Simulation summary

r2SCAN with HSE06 band edges gives interstitial H in Ga2AlN3 (Imm2) (in the growth that favours it most) a formation energy (E$_F$ = E$_g$/2) of 1.92 eV. DFT (r2SCAN) gives TiRuSi (101) (Pnma) (top layer Si, then Ti) an outward relaxation of surface Si atoms relative to the slab center of 0.02 Å. r2SCAN+rVV10 with HSE06 band edges predicts that a selenium vacancy defect (Vac$_{\mathrm{Se}}$) in ordered HgSe$_{0.25}$S$_{0.75}$ (Pmn2$_1$) (remark: further charges may be stable) has a (2+/+) thermodynamic transition level above the valence band edge of 0.30 eV, a (2+/+) thermodynamic transition level below the conduction band edge of 0.01 eV, a (+/0) thermodynamic transition level above the valence band edge of 0.30 eV and a (+/0) thermodynamic transition level below the conduction band edge of 0.00 eV. hybrid DFT (HSE06) gives a hydrogen interstitial (H$_{\mathrm{i}}$) in BaAs$_2$ (Pc) a (+/0) thermodynamic transition level above the valence band edge of 0.80 eV, a (+/0) thermodynamic transition level below the conduction band edge of 0.03 eV, a (0/−) thermodynamic transition level above the valence band edge of 0.80 eV and a (0/−) thermodynamic transition level below the conduction band edge of 0.02 eV.